First-principles data

| crystal | symmetry | method | principal EFG component V_zz at the Ga site [×10²¹ V/m²] | (V_xx − V_yy)/V_zz at the Ga site | Ga quadrupolar coupling constant C_Q (absolute value) [MHz] | highest pure quadrupole resonance frequency of gallium [MHz] |
|---|---|---|---|---|---|---|
| La5Co5Ga | Cmcm | r²SCAN | 9.43 | 0.98 | 39.0 | 22.4 |